First-principles data

B2GP-PLYP-D3(BJ)//ωB97X-D3(BJ) predicts that the electron-attachment-induced fragmentation of vapor-phase CoCl2 into CoCl⁻ and neutral Cl (remark: not checked against measurements) has a thermodynamic threshold (T = 0 K) of 2.89 eV.
r2SCAN+rVV10 predicts that a loss peak (mostly the O-H stretch of OH bonded to Si) in the infrared difference spectrum (after less before, reacting groups only, field normal to the surface, 20 cm-1 line width) of the step O-H* + GaMe3 → O-GaMe2* + CH4 on (101)-oriented alpha-cristobalite SiO2 with 4.9 Q3 Si-OH surface sites per nm² (lateral cell size 1.6 nm²) (remark: not checked against measurements; the product may have lower forms) has an equivalent single-line IR intensity of the bleach (peak-height basis, per cell) of 8.9 km/mol.
r²SCAN gives a Ga atom (bonded to 4 O; 2.47 Å from the defect) at interstitial H (charge +1; as a hydroxyl; nearest metals Zn at 2.2 Å, Zn at 2.4 Å, Zn at 2.5 Å, Ga at 2.5 Å and In at 2.7 Å) in amorphous In-Ga-Zn-O (In:Ga:Zn = 1:1:2) (remark: such values missed their lab check; a learned potential made the glass; the sign means little, as η is near 1) a ⁷¹Ga quadrupole coupling C_Q (eQV_zz/h) of -4.6 MHz and an asymmetry η_Q of the quadrupole coupling tensor of 0.98.
HSE06 gives a Se atom occupying a N lattice site in beta-silicon nitride (minimum-energy configuration at every charge state) (remark: a doubtful state; its two charges lie on unlike sites or axes; a charge isn't stable at this strain; not checked against measurements) a Fermi level above E_V at which the stable charge state changes between -1 and -3, with -2% biaxial strain in the (001) plane of 3.928 eV.
PBE0-D3(BJ) predicts that the gas-phase reaction Ta(SiCl3)Cl4 → TaCl4 + SiCl3 has a Ta-Si bond length to the leaving ligand in the reactant of 2.644 angstrom, a total Wiberg-Mayer bond order to the dissociating ligand of 0.74, a relaxed force constant of the cleaved bond, before cleavage of 125 N/m, a Bader charge of the leaving ligand in the reactant of -0.23 e and an electronic dissociation energy to unrelaxed fragments of 233 kJ/mol.
PBEsol on r2SCAN+rVV10 geometries gives Fe in place of Ti paired with a vacancy of O at the head-to-tail 90° domain wall on (101) in tetragonal PbTiO3 (charge +1, defect at (0.5, 0.5, 0.5) and (1, 0.5, 0.5) of the non-polar parent's cell, one defect per 89 Å² of wall) (remark: not checked against measurements; the periodic cell distorts the wall's potential step; uncorrected for its images' field, which can attract the wall) a defect–wall interaction energy, with attraction counted as positive of 0.014 eV and an absolute value of the defect energy difference between the two domains of 0.427 eV.
scalar-relativistic MP2 gives a single gas-phase pair of neutral Al and S atoms (lowest electronic state found, relative to the separated-atom limit) (remark: not checked against measurements) an interatomic potential at 0.125 Å of 10566.9 eV, an interatomic potential at 0.15 Å of 7758.6 eV, an interatomic potential at 0.2 Å of 4523.6 eV, an interatomic potential at 0.25 Å of 2841.5 eV, an interatomic potential at 0.3 Å of 1906.3 eV and an interatomic potential at 0.35 Å of 1356.9 eV.
r²SCAN predicts that H at the Σ9 (114)[1-10] symmetric tilt grain boundary in bcc Mo (interstitial solute, areal density 4.75 nm⁻²) has a shortest H-Mo contact of 2.06 angstrom, a Bader charge of the H solute of -0.45 e and an expansion normal to the boundary relative to the clean boundary of 0.07 angstrom.